Simulation summary

AgAu<sub>3</sub>MnBe<sub>3</sub> (R3) | DFT (PBEsol) | D<sub>calc</sub> 12.06 g/cm3 | mean nearest-neighbor separation 2.444 angstrom | length of lattice vector a 6.978 angstrom | unit cell dimension c 7.651 angstrom | ⟨d<sub>NN</sub>⟩ (Ag site, 10-fold coordination) 2.662 angstrom